DFT results

formula	case	theory	remark	energy barrier to polarisation reversal, ΔE<sub>b</sub> [meV per formula unit]
Si-doped polar orthorhombic (Pca2_1) ZrO<sub>2</sub> with Si on 3.12% of the cation sites and uncompensated vacancies on 1.56% of the O sites	unstressed, a single quasi-random Zr<sub>31</sub>SiO<sub>63</sub> supercell, uniform P reversal in which polar and spacer layers trade places	HSE06 on r2SCAN+rVV10 geometries	not checked against measurements	34.4